{"compound": "substitutional gallium (Ga_Hf) near the interface in an amorphous HfO₂-on-In₃GaZn₂O₈ stack, both layers amorphous", "system": "5.8 Å into the amorphous HfO2 from interface 2, at a site bonded to 6 O, Fermi level at the VBM of amorphous In3GaZn2O8, against α-Ga and hcp Hf", "method": "r²SCAN", "remark": "one site in one model; not checked against measurements", "defect formation energy E_f for q = +1 [eV]": 6.10, "defect formation energy E_f for q = 0 [eV]": 6.71, "defect formation energy E_f for q = -1 [eV]": 6.97}
{"compound": "CCCH₂CH₂CO/Ir(100) adsorption system", "method": "RPBE//rev-vdW-DF2", "remark": "the same calculation in rev-vdW-DF2 missed its lab check", "ΔEf (vs. CH₄(g), H₂O(g), H₂(g)) [eV]": 6.00}
{"compound": "SiHCl₂ adsorbed on Si-terminated CoSi₂(111) precovered with 1.3 iPr-amd per nm²", "system": "1.49 nm² cell, iPr-amd: N,N'-diisopropylacetamidinate", "method": "optB88-vdW//rev-vdW-DF2", "remark": "the same calculation in rev-vdW-DF2 missed its lab check on clean surfaces", "ΔEf (vs. HCl(g), SiH₄(g), H₂(g)) [eV]": -2.76}
{"compound": "oxygen interstitial (O_i) in amorphous InGaZnO₄", "system": "at a site where it rests at charge 0 as a peroxide ion, with O bonded to Ga at 1.86 Å, and O bonded to Zn at 2.01 Å, In at 2.15 Å, Fermi level at the conduction band minimum, against ½O2", "method": "DD-PBE0", "remark": "a learned potential made the glass; not checked against measurements, and a related check on crystals missed; one site in one model; includes a lasting rearrangement of the glass", "E^f (q = -2) [eV]": -2.26}
{"compound": "CH₃CCH₃ on Al/Cu-terminated θ-CuAl₂(101)", "method": "optB88-vdW//rev-vdW-DF2", "remark": "the same calculation in rev-vdW-DF2 missed its lab check", "formation energy relative to CH₄(g) and H₂(g) [eV]": 2.35}
{"compound": "SiH₃SiHSiH₃_ad on the NiSi(111) facet terminated by both Ni and Si and already bearing CO at a surface density of 8.6 nm⁻²", "system": "supercell area of 1.16 nm²", "method": "RPBE//rev-vdW-DF2", "remark": "the same calculation in rev-vdW-DF2 missed its lab check on clean surfaces; the layer rearranges into a higher form than its reference, and a lower one may exist", "formation energy relative to SiH₄(g) and H₂(g) [eV]": 1.76, "adsorption energy relative to that on the clean surface (positive = destabilized) [eV]": 2.06}
{"compound": "Cl_O in amorphous Ga-Zn oxide (Ga:Zn = 2:1)", "system": "mean over sites, EF = E_CBM, vs. ½Cl₂ and ½O₂", "method": "r²SCAN", "remark": "a learned potential made the glass; not checked against measurements; some of its traps are shallow in r2SCAN, and may ionise in a larger cell", "E^f (q = -1) [eV]": 2.98}
{"compound": "substitutional F at the O site in a-InGaZnO with In:Ga:Zn = 1:3:2", "system": "site: O, original coordination: 2 Ga (1.86, 1.89 Å) + 1 In (2.19 Å), Fermi level: CBM, reference states: ½F₂ and ½O₂", "method": "r²SCAN", "remark": "a learned potential made the glass; not checked against measurements; one site in one model", "E^f (q = +1) [eV]": -0.60}
{"compound": "Hf(N(CH3)2)3(NH3)Cp adsorbed on Hf/N-terminated HfN(100)", "method": "optB88-vdW//rev-vdW-DF2", "remark": "the same calculation in rev-vdW-DF2 missed its lab check; some starts fell apart, so it may be short-lived", "formation energy (reference phases: Hf(s), CH₄(g), NH₃(g), H₂(g)) [eV]": 5.51}
{"compound": "atomic N adsorbed on Al-terminated D023-ZrAl3(110)", "method": "rev-vdW-DF2", "remark": "this method missed its lab check", "formation energy relative to NH₃(g) and H₂(g) [eV]": -0.56}
{"compound": "TiF adsorbed on Al-terminated γ-TiAl(110) precovered with 17.5 Al per nm²", "system": "1.37 nm² cell", "method": "RPBE//rev-vdW-DF2", "remark": "the same calculation in rev-vdW-DF2 missed its lab check on clean surfaces", "reaction energy of formation from solid titanium, gaseous HF and gaseous H₂ [eV]": -1.60}
{"compound": "near-interfacial nitrogen vacancy in the Si₂N₂O/Si(001) system", "system": "d = 2.4 Å into a-Si₂N₂O from interface 1, 3 Si nearest neighbors, EF − EV(Si) = 0, N₂-molecule chemical potential", "method": "r²SCAN", "remark": "one site in one model; the defect moves or rebonds away from this site; not checked against measurements", "defect formation energy E_f for q = +1 [eV]": 2.87}
{"compound": "SiFI₂ adsorbed on the Si-terminated HfSi(210) surface (b < c < a)", "method": "RPBE//rev-vdW-DF2", "remark": "the same calculation in rev-vdW-DF2 missed its lab check", "formation energy referenced to gas-phase HF, SiH₄, HI and H₂ [eV]": -3.52}
{"compound": "SiH3SiH2 adsorbed on Si-terminated tetragonal MoSi2(112) precovered with 3.6 (Cp) per nm²", "system": "supercell area of 1.65 nm²", "method": "optB88-vdW//rev-vdW-DF2", "remark": "the same calculation in rev-vdW-DF2 missed its lab check on clean surfaces; the search may have missed a lower arrangement of the layer", "formation energy relative to SiH₄(g) and H₂(g) [eV]": 0.03}
{"compound": "atomic O adsorbed on Ru(0001) precovered with 1.9 Me-amd per nm²", "system": "1.59 nm² cell, Me-amd: N,N'-dimethylacetamidinate", "method": "rev-vdW-DF2", "remark": "this method missed its lab check on clean surfaces", "formation energy relative to H₂O(g) and H₂(g) [eV]": -0.63}
{"compound": "adsorbed atomic H on Al-terminated Al₃Ta(110) precovered with 10.0 × 10¹⁴ C atoms/cm²", "system": "supercell area of 1.4 nm²", "method": "r2SCAN+rVV10//rev-vdW-DF2", "remark": "the same calculation in rev-vdW-DF2 missed its lab check on clean surfaces; the surface itself rearranges; the layer rearranges into a lower form than its reference; may include a further rebuilding of the surface", "ΔEf (vs. H₂(g)) [eV]": -0.52, "adsorption energy relative to that on the clean surface (positive = destabilized) [eV]": -0.57}
{"compound": "Ta(CH₃O)₅(NH) adsorbed on the N termination of epsilon-TaN(101̄1)", "method": "RPBE//rev-vdW-DF2", "remark": "the same calculation in rev-vdW-DF2 missed its lab check", "formation energy E_f with respect to solid tantalum and gaseous CH₄, H₂O, NH₃ and H₂ [eV]": 1.12}
{"compound": "H-occupied O vacancy in amorphous In-Ga oxide with In:Ga = 2:1", "system": "mean of 9 sites with 2 In + 1 Ga neighbors, EF = E_CBM, relative to ½O₂ and ½H₂", "method": "HSE06", "remark": "a learned potential made the glass; not checked against measurements; some of its traps are shallow in r2SCAN, and may ionise in a larger cell; at some sites another trap is over 1 eV lower", "E^f (q = -1) [eV]": 4.88}
{"compound": "Mo(N(CH₃)₂)3 adsorbed on Mo(321) at a precoverage of 7.2 C per nm²", "system": "supercell area of 1.67 nm²", "method": "rev-vdW-DF2", "remark": "this method missed its lab check on clean surfaces; the surface itself rearranges", "formation energy (reference phases: Mo(s), CH₄(g), NH₃(g), H₂(g)) [eV]": 2.20, "adsorption energy relative to that on the clean surface (positive = destabilized) [eV]": -0.42}
{"compound": "H interstitial in 4:1:1 (In:Ga:Sn) amorphous In-Ga-Sn oxide", "system": "averaged over sites, Fermi level at EC, chemical potential from ½H₂", "method": "DD-PBE0", "remark": "a learned potential made the glass; not checked against measurements; some of its traps are shallow in r2SCAN, and may ionise in a larger cell", "E^f (q = -1) [eV]": 0.53}
{"compound": "oxygen interstitial (O_i) in the vicinity of the SiO₂–4H-SiC(11̄00) interface", "system": "0.0 Å into the 4H-SiC from interface 2, bonded to 1 C + 1 Si at charge +1, bonded to 2 Si at charge -2, Fermi level at the VBM of 4H-SiC, against O2 molecules", "method": "r²SCAN", "remark": "one site in one model; not checked against measurements", "defect formation energy E_f for q = +1 [eV]": -0.51, "defect formation energy E_f for q = 0 [eV]": -0.68}
{"compound": "V_N near the HfO₂/GaN(0001) interface", "system": "1.5 Å into the GaN from interface 1, the Ga face, (0001), of GaN against HfO2, at a site bonded to 4 Ga, Fermi level at the VBM of GaN, against N2 molecules", "method": "HISS", "remark": "one site in one model; the defect moves or rebonds away from this site; includes a wider rearrangement of the stack; not checked against measurements", "defect formation energy E_f for q = +2 [eV]": -2.76, "defect formation energy E_f for q = +1 [eV]": -0.93}
{"compound": "O interstitial near the Si(111) interface with SiO₂", "system": "2.5 Å into the Si from interface 2, bonded to 2 Si at charge 0, Fermi level at the VBM of Si, against O2 molecules", "method": "HISS", "remark": "one site in one model; not checked against measurements", "defect formation energy E_f for q = 0 [eV]": -3.06}
{"compound": "chlorine interstitial (Cl_i) in amorphous In₂O₃", "system": "averaged over sites, Fermi level at EC, chemical potential from ½Cl₂", "method": "HSE06 (relaxed in HSE06)", "remark": "a learned potential made the glass; not checked against measurements", "E^f (q = -1) [eV]": -0.30}
{"compound": "interstitial O near the a-Al₂O₃/a-InGa₃Zn₂O₈ interface", "system": "0.8 Å into the amorphous InGa3Zn2O8 from interface 1, bonded to 1 O + 1 Zn at charge +1, bonded to 1 Al + 1 Ga + 1 Zn at charge -2, Fermi level at the VBM of amorphous InGa3Zn2O8, against O2 molecules", "method": "r²SCAN", "remark": "one site in one model; includes a wider rearrangement of the stack; the defect moves or rebonds away from this site; its depth differs with its charge; not checked against measurements", "defect formation energy E_f for q = -1 [eV]": 2.40}
{"compound": "vacant O site near the boundary between non-crystalline La₂O₃ and non-crystalline SiO₂", "system": "4.0 Å from interface 2 on the amorphous La₂O₃ side, bonded to 4 La atoms, EF at the valence-band top of amorphous La₂O₃, relative to molecular O₂", "method": "HSE06", "remark": "one site in one model; not converged with the cell's size; not checked against measurements", "defect formation energy E_f for q = +1 [eV]": 2.61, "defect formation energy E_f for q = -2 [eV]": 15.28}
{"compound": "SiH₃SiH₂* on F-precovered Rh(111), 9.9 F nm⁻²", "system": "supercell area of 1.01 nm²", "method": "r2SCAN+rVV10//rev-vdW-DF2", "remark": "the same calculation in rev-vdW-DF2 missed its lab check on clean surfaces; the slab's lower magnetic state isn't used", "formation energy relative to SiH₄(g) and H₂(g) [eV]": -2.55}
{"compound": "Al(CH₃)₂ at the Al-terminated (100) surface of RuAl precovered by 2.5 acac per nm²", "system": "1.61 nm² cell, acac: acetylacetonate", "method": "r2SCAN+rVV10//rev-vdW-DF2", "remark": "the same calculation in rev-vdW-DF2 missed its lab check on clean surfaces", "reaction energy of formation from solid aluminum, gaseous CH₄ and gaseous H₂ [eV]": 0.51}
{"compound": "SiH3 adsorbed on Si-terminated tetragonal WSi2(112) precovered with 7.2 Si per nm²", "system": "1.24 nm² cell", "method": "r2SCAN+rVV10//rev-vdW-DF2", "remark": "the same calculation in rev-vdW-DF2 missed its lab check on clean surfaces; the surface itself rearranges", "formation energy relative to SiH₄(g) and H₂(g) [eV]": -0.83}
{"compound": "near-interface oxygen vacancy in the a-Al₂O₃/ZnO(112̄0) stack", "system": "1.3 Å into the amorphous Al2O3 from interface 2, at a site bonded to 2 Al + 1 Zn, Fermi level at the VBM of ZnO, against O2 molecules", "method": "r²SCAN", "remark": "one site in one model; a lower structure may be missing; not checked against measurements", "defect formation energy E_f for q = +2 [eV]": 0.40}
{"compound": "molecular O₂ at an interstitial site in a-Ga-Zn-O (Ga:Zn atomic ratio 1:2)", "system": "at a site beside a void where it rests at charge 0 as a triplet O₂ molecule, O–Zn bonds of 2.46 Å and 2.36 Å, Fermi level at the conduction band minimum, against O₂ gas", "method": "r²SCAN", "remark": "a learned potential made the glass; not checked against measurements, and a related check on crystals missed; without dispersion; one site in one model", "E^f (q = 0) [eV]": 0.31, "E^f (q = -1) [eV]": -0.55, "E^f (q = -2) [eV]": -0.93}
{"compound": "near-interface Ge vacancy in HfO₂/Ge(001)", "system": "interface 1, HfO₂ against the upper (001) face of Ge, 7.5 Å into the Ge, site bonded to 4 Ge, Fermi level set to the Ge valence-band maximum, relative to Ge", "method": "HSE06", "remark": "one site in one model; not checked against measurements", "defect formation energy E_f for q = -3 [eV]": 4.10}